monoclinic Cu$_2$CoSiO$_5$ (C2/m); r²SCAN+U; b-axis hole mass m$_h$,b: 2.3 m_e; m* of holes at 2° from the a-axis: 3.1 m_e; hole eff. mass (2° from ab-plane normal): 20 m_e
CsCm2Ti2NbO10 (Cm); r2SCAN; b-axis hole mass m$_h$,b: 2.7 m_e; effective mass of holes in the a direction: 2.7 m_e
Ba3U2O7 (C2); r²SCAN+U; b-axis hole mass m$_h$,b: 1.9 m_e; c-axis hole mass m$_h$,c: 1.9 m_e
orthorhombic ZnGaON (Pca2$_1$); r2SCAN; c-axis hole mass m$_h$,c: 1.0 m_e; effective mass of holes in the a direction: 1.1 m_e; b-axis hole mass m$_h$,b: 3.3 m_e
monoclinic C$_9$H$_{14}$Cl$_6$N$_2$O$_4$ (P2$_1$); r²SCAN+rVV10; m* of holes at 3° from the a-axis: 5.1 m_e; hole eff. mass (3° from ab-plane normal): 22 m_e
CsRh(SeO4)2 (P-3); r2SCAN; effective hole mass parallel to the ab plane: 15 m_e
KPaWO6 (Imma); r2SCAN; b-axis hole mass m$_h$,b: 1.9 m_e; c-axis hole mass m$_h$,c: 3.6 m_e; effective mass of holes in the a direction: 3.7 m_e
Cs2Zn3S4 (Ibam); r²SCAN+rVV10; b-axis hole mass m$_h$,b: 1.8 m_e; effective mass of holes in the a direction: 1.8 m_e; c-axis hole mass m$_h$,c: 2.5 m_e
monoclinic K$_2$ZrI$_2$Br$_4$ (C2/m); r²SCAN+rVV10; m$_h$* (19° from a*): 1.3 m_e; b-axis hole mass m$_h$,b: 2.0 m_e; m$_h$* (19° from c): 3.0 m_e
monoclinic C$_{13}$H$_{10}$Br$_2$N$_2$ (C2/c); r²SCAN+rVV10; hole mass 5° off [101]: 3.4 m_e; b-axis hole mass m$_h$,b: 17 m_e; m$_h$* (20° from c): 28 m_e
HgSnF6 (R-3); r2SCAN; effective hole mass parallel to the ab plane: 4.8 m_e; c-axis hole mass m$_h$,c: 2.3 m_e
orthorhombic potassium nickel sulfide (K$_2$Ni$_3$S$_4$) (Fddd); r2SCAN; effective mass of holes in the a direction: 1.6 m_e; b-axis hole mass m$_h$,b: 1.6 m_e
monoclinic BaTeF$_6$ (P2$_1$/c); r2SCAN; m$_h$* (3° from c): 1.6 m_e; m$_h$* (3° from a*): 4.5 m_e; b-axis hole mass m$_h$,b: 15 m_e
monoclinic NaSCN·2H$_2$O (C2/c); r²SCAN+rVV10; m$_h$* (14° from c): 2.0 m_e; m$_h$* (14° from a*): 6.6 m_e
Na2TbPuTe4 (P2/m); r²SCAN+rVV10; m* of holes at 2° from the a-axis: 0.28 m_e; b-axis hole mass m$_h$,b: 0.84 m_e; hole eff. mass (2° from ab-plane normal): 2.4 m_e
Er2CuB4O10 (No. 14); r2SCAN; m* of holes at 2° from the a-axis: 27 m_e; b-axis hole mass m$_h$,b: 33 m_e
trigonal SnAs$_4$Te$_7$ (P-3m1); r²SCAN+rVV10; effective hole mass parallel to the ab plane: 0.23 m_e; c-axis hole mass m$_h$,c: 0.17 m_e
monoclinic potassium calcium tantalum oxide (K$_3$Ca$_2$TaO$_6$) (C2/m); r2SCAN; m* of holes at 6° from the a-axis: 3.3 m_e; b-axis hole mass m$_h$,b: 4.3 m_e; hole eff. mass (6° from ab-plane normal): 10 m_e
orthorhombic ZrSnSe$_2$S$_2$ (Pmn2$_1$); r²SCAN+rVV10; c-axis hole mass m$_h$,c: 0.38 m_e; effective mass of holes in the a direction: 2.5 m_e; b-axis hole mass m$_h$,b: 3.9 m_e
orthorhombic strontium indium aluminum sulfide (SrInAlS$_4$) (Cmcm); r²SCAN+rVV10; effective mass of holes in the a direction: 0.66 m_e; c-axis hole mass m$_h$,c: 2.6 m_e; b-axis hole mass m$_h$,b: 30 m_e
monoclinic BaB$_4$O$_6$F$_2$ (P2$_1$/c); r2SCAN; effective mass of holes in the a direction: 3.6 m_e; b-axis hole mass m$_h$,b: 11 m_e; hole effective mass perpendicular to the ab plane: 33 m_e
V4O7F5 (P1); r²SCAN+U; m$_h$* (3° from b): 26 m_e; hole mass 4° off [10−1]: 45 m_e
triclinic potassium chromium tin oxide (KCr$_2$SnO$_8$) (P1); r²SCAN+U; hole mass 16° off [111]: 15 m_e; hole mass 21° off [1−10]: 20 m_e; hole mass 7° off [01−1]: 40 m_e
monoclinic C$_6$H$_{18}$Si$_2$Te (C2/c); r²SCAN+rVV10; b-axis hole mass m$_h$,b: 3.1 m_e; hole mass 16° off [10−1]: 3.2 m_e; hole mass 4° off [101]: 8.2 m_e